| Formula | Symmetry | System | Functional | Remark | Result | experiment |
|---|---|---|---|---|---|---|
| Sb₁₆Se₂₁S₃ | P1̄ | interstitial Na (Naᵢ) | a hydrogen-like model (on r²SCAN+rVV10's band mass) | a hydrogen-like estimate | defect's donor level by DD-RSH-CAM, below the conduction-band bottom 0.00 eV; defect's deepest level by DD-RSH-CAM, from the nearer band edge 0.00 eV | - |
| Sr3AlSb3 | Cmce | - | HSE06 hybrid DFT | - | calculated band gap 1.05 eV | band gap 0.7 eV |